clean (10-10) surface of β-Si3N4, surface N atom (bonded to 4 Si; 1.9 Å below the adsorbate-free surface's top heavy atom) beside intact adsorbed BCl3, surface concentration Γ = 0.76 nm⁻²; r²SCAN ΔSCF on r²SCAN+rVV10 geometries (remark: its lab check passed, but had no case like this; at best metastable, as a reacted form is lower; a bond of the surface opens); N 1s binding energy (referenced to the vacuum level of the adsorbate-free surface, calibrated to one measured line) 404.13 eV; N 1s core-level shift with respect to the substrate line 0.62 eV; N 1s BE shift from the substrate line (initial-state part only) 1.06 eV; screening component of the substrate-referenced nitrogen 1s binding-energy shift -0.44 eV
aluminum antimonide (F-43m), aluminum recoil atom, primary knock-on atom with 4 bonds to Sb, given 18.8 eV of kinetic energy along [-1 -0.72 0.65], 11° from head-on with a bonded neighbor, aimed 0.5 Å wide of the Sb atom 2.6 Å ahead, one 144-atom simulation at 0 K; r²SCAN molecular dynamics; kinetic energy of the primary knock-on atom at 3.91 fs 17.54 eV; kinetic energy of the primary knock-on atom at 4.91 fs 16.62 eV; kinetic energy of the primary knock-on atom at 7.02 fs 13.52 eV; kinetic energy of the primary knock-on atom at 10.88 fs 4.96 eV; kinetic energy of the primary knock-on atom at 16.12 fs 3.03 eV; kinetic energy of the primary knock-on atom at 24.43 fs 8.33 eV
surface reaction TiF4* + SiI3* → TiF3* + SiFI3* on an Si/Ti-terminated (131) slab of the C54 polymorph of TiSi2 (axes a < b < c); harmonic transition-state theory on RPBE//rev-vdW-DF2 (remark: only an estimate, as no saddle converged); log10 k_fwd (s⁻¹ per site, unit coverages) at 200 °C -6.4; log10 k_fwd (s⁻¹ per site, unit coverages) at 300 °C -3.1; log10 k_fwd (s⁻¹ per site, unit coverages) at 400 °C -0.8
SiHMe3 adsorbed on bare Cu2O(111), adsorbed without dissociation, 0.81/nm²; rev-vdW-DF2//r²SCAN+rVV10 (remark: not checked against measurements; at best metastable, as a reacted form is lower in r2SCAN+rVV10); binding energy to the surface (negative if bound) -0.98 eV
amorphous oxide with a metal composition of In:Ga:Zn = 1:1:2, O atom (bonded to 1 In, 2 Ga and 1 Zn; 3.52 Å from the defect) at an O vacancy (charge 0; the missing O was bonded to 2 In and 1 Ga; nearest metals Ga at 1.5 Å, In at 1.7 Å, In at 2.2 Å, Ga at 3.3 Å and Ga at 3.5 Å); r²SCAN (remark: not checked against measurements; a learned potential made the glass; with the core hole its sign may differ); initial-state oxygen 1s core-electron binding energy minus its mean value in the film without defects 0.17 eV; initial-state oxygen 1s core-electron binding energy minus that of the same atom without the defect -0.02 eV
Sb-site-doped AlSb (F-43m) with 5.4×10²⁰ C atoms per cm³ (3.12% of that sublattice), neutral dopants in a periodic supercell, lattice constants fixed at the undoped r2SCAN+rVV10 values, without SOC; HSE06 on r²SCAN geometries (remark: not checked against measurements); carrier group velocity at the Fermi surface divided by that of the pristine host band, corrected for the array's zone folding 0.99; Bloch character of the unfolded band at the Fermi energy 86 %; C contribution to the band at the Fermi level 0.4 %; site-projected band weight at the Fermi surface (replaced atom, before doping) 2.7 %
H-covered Ge(111) with one adatom bound to each topmost Ge, etch step (*Ge)SiCl3 + HF(g) → *GeH + SiCl3F(g) (HF breaking the last Si-Ge back bond), 1.25 nm² supercell; transition-state theory on r²SCAN+rVV10 (remark: this method missed its lab check on barriers); decadic logarithm of the barrier-crossing frequency per vacant site in s⁻¹ from the gas at 1 Torr and 25 °C -21.7; decadic logarithm of the barrier-crossing frequency per vacant site in s⁻¹ from the gas at 1 Torr and 250 °C -11.2; decadic logarithm of the barrier-crossing frequency per vacant site in s⁻¹ from the gas at 1 Torr and 600 °C -5.5; log10(k/s⁻¹) for barrier crossing from the adsorbed state at 25 °C -16.1; log10(k/s⁻¹) for barrier crossing from the adsorbed state at 250 °C -4.3
adsorbed Mo monomer on Pt(111) stretched biaxially by 1.5%; transition-state theory on PBEsol (remark: not checked against measurements); jump rate per path along the easiest diffusion direction at 25 °C 1700 s⁻¹; jump rate per path along the easiest diffusion direction at 100 °C 140000 s⁻¹; jump rate per path along the easiest diffusion direction at 250 °C 2e+07 s⁻¹; jump rate per path along the easiest diffusion direction at 400 °C 3.3e+08 s⁻¹
clean (10-10) facet of GaN, ordered monolayer of the phosphonic acid C6H6F9O3P (R-PO(OH)2 → RPO3H* + H*, R = 1H,1H,2H,2H-perfluorohexyl, H* on a surface anion), grafting density 3.04 molecules/nm², 1 per simulation cell; rev-vdW-DF2 (remark: this kind of calculation missed its lab check; such tilts were far too large; protons moved, so the layer isn't quite the equation's product); polar angle of the tail axis measured from the substrate normal 39 °
a-GaZnO (Ga:Zn = 1:5), H atom (neighbours Ga at 1.64 Å (which has 3 O), Zn at 1.74 Å (3 O); nearest O at 2.60 and 2.80 Å) at an O vacancy holding two H (charge 0; as two H on metals; the missing O was bonded to 1 Ga and 3 Zn; nearest metals Ga at 1.6 Å, Zn at 2.1 Å, Zn at 2.2 Å, Zn at 3.0 Å and Zn at 3.5 Å); r²SCAN (remark: such values missed their lab check, which had only other elements; a learned potential made the glass; includes a lasting rearrangement of the glass); ²H NMR quadrupolar coupling parameter C_Q 0.063 MHz; η_Q 0.46
one In atom on free-standing monolayer 1H-MoS2 with one S vacancy in the upper face, at 6% biaxial tension; r²SCAN+rVV10 (remark: this method missed its lab check); adsorption energy at the most stable site, relative to the isolated atom (positive = bound) 3.05 eV; ΔE_TS for atom permeation, referenced to the gas-phase atom 0.26 eV; lowest-energy-site energy with respect to bulk indium -0.40 eV; transition-state energy for passing through the sheet, relative to bulk In 2.91 eV; most favorable site energy, adatom on the perfect sheet as reference -0.73 eV; E_TS for penetration vs. adatom on the pristine sheet 2.57 eV
bulk LaCl3 crystal (P63/m), etch reaction LaCl3(s) + 3 H2O(g) → La(OH)3(g) + 3 HCl(g); rev-vdW-DF2//r²SCAN+rVV10 (remark: only r2SCAN+rVV10 has a lab check's verdict); overall reaction energy per atom removed 4.96 eV
NH* dissociation into H* and N* on Ir(211) with 9.1 preadsorbed NH per nm², 1.09 nm² surface supercell; RPBE//rev-vdW-DF2 (remark: not checked against measurements; the layer rearranges into a higher form than its reference, and a lower one may exist); reaction energy relative to isolated adsorbed species, without coadsorbate interactions 0.43 eV
gas-phase ion-pair formation e⁻ + SiBr(NMe2) → SiBr⁻ + NMe2⁺ (rearranged) + e⁻; ωB97M-V//ωB97X-D3(BJ) (remark: not checked against measurements); thermodynamic threshold energy at 0 K 8.55 eV
As_Al near the Al2O3/In0.5Ga0.5As(001) heterointerface on the cation-terminated face, 5.8 Å into the amorphous Al2O3 from interface 1, the upper cation-terminated (001) face of In0.5Ga0.5As against Al2O3, at a site bonded to 5 O, Fermi level at the VBM of In0.5Ga0.5As, against grey As and fcc Al; HSE06 (remark: one site in one model; a hybrid's energy for a metal is a doubtful reference; not checked against measurements); ΔH_f (q = +2) 5.83 eV; ΔH_f (q = +1) 6.60 eV
amorphous In-Ga-Zn oxide (In:Ga:Zn = 5:1:6), Zn atom (bonded to 4 O at 1.93 to 1.99 Å), defect-free, quenched sample 7; LAK on r²SCAN geometries (remark: such values missed their lab check; a learned potential made the glass); ⁶⁷Zn NQCC (C_Q) -19.8 MHz